Calculated properties

r²SCAN predicts that a Ga atom (bonded to 4 O; 3.97 Å from the defect) at an O vacancy holding one H (charge +1; as H on metal; the missing O was bonded to 1 Ga and 2 Zn; nearest metals Ga at 1.8 Å, Zn at 2.1 Å, Zn at 2.8 Å, In at 3.1 Å and Ga at 3.7 Å) in a-InGaZnO<sub>4</sub> at a low density of 4.75 g/cm³ (remark: not checked against measurements; a learned potential made the glass; without the cell's charged background, about 0.2 eV higher per unit of positive charge; with the core hole its sign may differ) has an initial-state Ga 1s binding energy relative to the average for gallium in the defect-free film of 0.38 eV and a Ga 1s BE shift (initial state only, same atom, defective minus pristine) of 0.17 eV.
r²SCAN gives a Ga atom (with a share of the trapped electrons; neighbours O at 1.92, 1.98, 2.00 and 2.05 Å; nearest metal Ga at 2.63 Å; 1.58 Å from the defect) at an O vacancy (charge 0; the missing O was bonded to 3 Ga; nearest metals Ga at 1.5 Å, Ga at 1.6 Å, Ga at 2.5 Å, Ga at 3.3 Å and Ga at 3.3 Å) in amorphous Ga<sub>2</sub>O<sub>3</sub> (a-Ga<sub>2</sub>O<sub>3</sub>) (remark: not checked against measurements; a learned potential made the glass; with the core hole its sign may differ) an initial-state Ga 1s binding energy relative to the average for gallium in the defect-free film of -0.01 eV and a Ga 1s BE shift (initial state only, same atom, defective minus pristine) of 0.21 eV.